First-principles data

Calculations on an In atom (bonded to 5 O at 2.05 to 2.22 Å) in amorphous InGaZnO4 (cooled at 270 K/ps) (defect-free, quenched sample 1) with r2SCAN meta-GGA (remark: such values missed their lab check, which had only other elements; a learned potential made the glass) yield a nuclear quadrupole interaction constant C_Q(¹¹⁵In) of -209 MHz and an electric-field-gradient (EFG) asymmetry η of 0.89.